{"formula": "bare Mo(110)", "case": "reaction MoO2Cl2 → MoO2Cl* + Cl* at a full inhibitor layer of tris(dimethylamino)(methyl)silane (bound by SiMe(NMe2)3 → SiC5H15N2* + C2H6N*; 1.3 per nm²), less one molecule per cell,, 1.54 nm² cell", "xc": "rev-vdW-DF2//r²SCAN+rVV10", "remark": "not checked against measurements", "reaction energy to the adsorbed products, relative to the separated reactants [eV]": -4.90}
{"formula": "bare TiN(100)", "case": "reaction C4H7O* + H2O → butanal + OH* at a full inhibitor layer of butanal (bound by butanal → C4H7O* + ½ H2; 5.6 per nm²), 1.78 nm² cell", "xc": "rev-vdW-DF2//r²SCAN+rVV10", "remark": "r2SCAN+rVV10 missed its lab check on layers' densities and losses; other bonds change too", "reaction energy to the adsorbed products, relative to the separated reactants [eV]": -1.19, "ΔE, separated reactants → separated products [eV]": -0.07, "desorption energy E_des of the gas-phase product [eV]": 1.12}
{"formula": "a-HfO2 slab with 6.7 surface OH per nm²", "case": "reaction Hf(NMe2)4 → HfC8H24N4(H)* (in which the surface's O-H bond parts, with what it took from the surface in brackets; Hf(NMe2)4 = tetrakis(dimethylamido)hafnium) at a full inhibitor layer of phenylphosphonic acid (bound by PhPO3H2 + OH* → PC6H5O3* + H* + H2O; 3.3 per nm²), less one molecule per cell,, 1.19 nm² cell", "xc": "r²SCAN+rVV10", "remark": "not checked against measurements; one patch of a glass that a learned potential made", "reaction energy to the adsorbed products, relative to the separated reactants [eV]": -1.25}
{"formula": "clean a-Al2O3 surface", "case": "reaction Hf(OtBu)4 → Hf(OtBu)3* + OtBu* (Hf(OtBu)4 = tetrakis(tert-butoxo)hafnium), 1.11 nm² cell", "xc": "ωB97M-V//r²SCAN+rVV10", "remark": "not checked against measurements; one patch of a glass that a learned potential made", "reaction energy to the adsorbed products, relative to the separated reactants [eV]": -5.10}
{"formula": "Ru(0001) (clean surface)", "case": "reaction [C4H9S]* + AlH3(NMe3) → H* + [C4H9S]AlH2(NMe3)* (AlH3(NMe3) = trihydrido(trimethylamine)aluminium) at a full inhibitor layer of butanethiol (bound by BuSH → C4H9S* + ½ H2; 5.7 per nm²), less one molecule per cell,, 1.57 nm² cell", "xc": "rev-vdW-DF2//r²SCAN+rVV10", "remark": "not checked against measurements; other bonds change too", "reaction energy to the adsorbed products, relative to the separated reactants [eV]": -2.22, "ΔE, separated reactants → separated products [eV]": 0.63}
{"formula": "amorphous WO3 with 4.1 OH per nm² (a model of tungsten's native oxide)", "case": "reaction O-H* + Mo(PhEt)2 → O-Mo(PhEt)(PhEt·H)* (Mo(PhEt)2 = bis(ethylbenzene)molybdenum), 1.46 nm² cell", "xc": "r²SCAN+rVV10", "remark": "not checked against measurements; one patch of a glass that a learned potential made; the path runs on past a lower product", "reaction energy to the adsorbed products, relative to the separated reactants [eV]": -1.17}
{"formula": "Cu(111) (clean surface)", "case": "reaction Ru(acac)3 → C15H20O6Ru* + H* (by C-H scission; Ru(acac)3 = tris(acetylacetonato)ruthenium), 1.48 nm² cell", "xc": "r²SCAN+rVV10", "remark": "not checked against measurements", "reaction energy to the adsorbed products, relative to the separated reactants [eV]": -1.27}
{"formula": "Co(0001) (clean surface)", "case": "reaction Si(nPr)(OMe)3 → Si(nPr)(OMe)2* + OMe* (Si(nPr)(OMe)3 = trimethoxy(propyl)silane), 1.47 nm² cell", "xc": "optB88-vdW//r²SCAN+rVV10", "remark": "not checked against measurements", "reaction energy from the separated reactants to the adsorbed products, with the surface annealed [eV]": -1.27}